HSE run on monoclinic O2Zr in P2_1/c, substitutional palladium on the zirconium site, charge +2, spin 1, about C1 symmetry, nucleus: Zr with 7 O at 2.03 to 2.33 Å, 2.33 Å from the atom with the most spin (remark: hardly checked against measurements for such a metal; a lower, rearranged state exists; the isotropic part is numerically unsure by about 3 MHz; the isotropic part lacks core polarization) finished: A(⁹¹Zr) principal value (smallest in magnitude) = 7.84 MHz, ⁹¹Zr hyperfine interaction tensor eigenvalue of second-largest magnitude = 8.82 MHz, zirconium-91 principal hyperfine coupling (largest in magnitude) = 9.47 MHz
HSE run on HfO4Zr in Pc, substitutional yttrium on the zirconium site, polar orthorhombic phase, Hf and Zr in alternate (001) planes, charge 0, spin 1/2, about C1 symmetry, nucleus: Zr with 7 O at 1.98 to 2.27 Å, 3.12 Å from the atom with the most spin (remark: a lower, rearranged state exists; the isotropic part is numerically unsure by about 3 MHz; the isotropic part lacks core polarization) finished: A(⁹¹Zr) principal value (smallest in magnitude) = 2.52 MHz, ⁹¹Zr hyperfine interaction tensor eigenvalue of second-largest magnitude = 3.21 MHz, zirconium-91 principal hyperfine coupling (largest in magnitude) = 3.43 MHz
HSE run on α-Al2O3 in R-3c, Zn on Al's site next to Zr on Al's site, charge -1, spin 1/2, about C1 symmetry, nucleus: Zr with 6 O at 1.96 to 2.23 Å, part of the defect and with the most spin (remark: hardly checked against measurements for such a metal; much of the isotropic part may be the PAW potential's error; the isotropic part is numerically unsure by about 3 MHz; the orbital term is left out, and may be large; the isotropic part lacks core polarization) finished: A(⁹¹Zr) principal value (smallest in magnitude) = 103 MHz, ⁹¹Zr hyperfine interaction tensor eigenvalue of second-largest magnitude = 116 MHz, zirconium-91 principal hyperfine coupling (largest in magnitude) = 191 MHz